Simulation summary

A H–O defect pair (H_i–O_i) in monoclinic ZrO2 (charge 0, spin 1/2, about C1 symmetry, nucleus: Zr with 8 O at 2.10 to 2.40 Å, 2.21 Å from the atom with the most spin) was studied in HSE06 hybrid DFT (remark: this charge is never the stable one; the isotropic part lacks core polarization), where its b(⁹¹Zr) (axial hf coupling, A∥ = a + 2b) equals 0.54 MHz.